amorphous InGaZnO4 (a-InGaZnO4), O atom (of a hydroxyl; neighbours In at 2.09 Å (which has 5 O), Zn at 2.09 Å (4 O), In at 2.27 Å (6 O); H at 1.001 Å; 1.0 Å from the defect) at interstitial H (charge +1; as a hydroxyl; nearest metals In at 2.4 Å, In at 2.7 Å, Zn at 2.8 Å, Ga at 2.8 Å and In at 2.9 Å) / LAK ΔSCF on r2SCAN geometries (remark: a learned potential made the glass; without the cell's charged background, about 0.2 eV higher per unit of positive charge) / O 1s chemical shift in binding energy, referenced to the average of all O sites in the defect-free film 1.54 eV